First-principles data

| crystal | space group | method | remark | mixing enthalpy with respect to Immm VPd2 and Immm TiPd2 [meV atom⁻¹] |
|---|---|---|---|---|
| Ti3VPd8 intermetallic | C2/m | optPBE-vdW | doubtful: it includes the strain energy of another functional's geometry | 5.456 |